RbCa2Cl5 in Immm; LDA; lowest ω_opt(Γ) (< 0 if imaginary): 54.22 cm-1
HgZnSe2 in P3m1; PET-OMAD-S (machine-learned potential); lowest ω_opt(Γ) (< 0 if imaginary): 19.82 cm-1
CaMgY4O8 in Amm2; r2SCAN+D3(BJ); average electronic part of the relative permittivity: 3.854; n_∞ (orientational average): 1.963
Ca2Au3Ga in Cm; HSE06; atomic volume: 22.2 Å3/atom